First-principles data

formula & space group & case & functional & remark & ΔE$_f$ [eV] \\
\hline
monoclinic Ge1 Sn1 Te2 & #5 & neutral Ge antisite on the Sn site (site 3 of 3), 36-atom cell, from the pure elements & r2SCAN+SOC & doubtful: it includes the strain energy of another functional's geometry & 0.5 \\
rhombohedral Al5 As3 Sb2 & #160 & neutral As antisite on the Al site (site 5 of 5), 40-atom cell, from the pure elements & mBEEF & doubtful: it includes the strain energy of another functional's geometry & 2.2 \\
rhombohedral As6 Ga5 In2 P1 & #160 & neutral In vacancy defect (site 2 of 2), 42-atom cell, from the pure elements & HSE06 & doubtful: it includes the strain energy of another functional's geometry & 3.2 \\
triclinic As1 In7 P1 Sb5 & #1 & neutral Sb vacancy defect (site 3 of 5), 28-atom cell, from the pure elements & HSE06 & doubtful: it includes the strain energy of another functional's geometry & 2.7 \\
rhombohedral Mn3 S2 Sn2 & #166 & neutral S vacancy defect, 28-atom cell, from the pure elements & r²SCAN & doubtful: it includes the strain energy of another functional's geometry & 2.6 \\
rhombohedral Au2 Cu1 In2 Sn1 & #160 & neutral interstitial O, 24-atom cell, from the pure elements & PBEsol & - & -1.0 \\
tetragonal B2 Fe1 Nb2 & #127 & neutral B vacancy defect, 30-atom cell, from the pure elements & r²SCAN & - & 3.0 \\
rhombohedral As2 Au3 K1 Na2 & #166 & neutral K vacancy defect, 32-atom cell, from the pure elements & r2SCAN-L & doubtful: it includes the strain energy of another functional's geometry & 1.8 \\
SrCuO6I & P312 & neutral H interstitial, 27-atom cell, from the pure elements & MACE-MPA-0 (machine-learned potential) & - & -1.4 \\
tetragonal Ge1 Ni1 Ti1 & #129 & neutral Ti antisite on the Ni site, 24-atom cell, from the pure elements & r2SCAN-L & doubtful: it includes the strain energy of another functional's geometry & 0.8 \\
monoclinic Ag1 S2 & #9 & neutral Ag antisite on the S site (site 4 of 4), 36-atom cell, S-rich & PBEsol & - & 1.5 \\
tetragonal Ga1 Pd2 Si1 Sr1 & #129 & neutral Si vacancy defect, 40-atom cell, from the pure elements & r2SCAN+SOC & doubtful: it includes the strain energy of another functional's geometry & 1.4 \\
trigonal Au3 Cu1 Sn4 & #164 & neutral Au vacancy defect (site 2 of 4), 48-atom cell, from the pure elements & SOGGA11 & doubtful: it includes the strain energy of another functional's geometry & 0.5 \\
tetragonal Hf1 Pd9 Sn2 & #123 & neutral Hf antisite on the Pd site (site 1 of 4), 24-atom cell, from the pure elements & MACE-MPA-0 (machine-learned potential) & - & 1.9 \\
triclinic Fe1 O5 P1 Zn1 & #2 & neutral Fe interstitial, 32-atom cell, from the pure elements & r²SCAN & doubtful & -0.3 \\
cubic Ga1 Nb4 S8 & #216 & neutral Nb vacancy defect, 26-atom cell, from the pure elements & LDA & doubtful: it includes the strain energy of another functional's geometry & 4.1 \\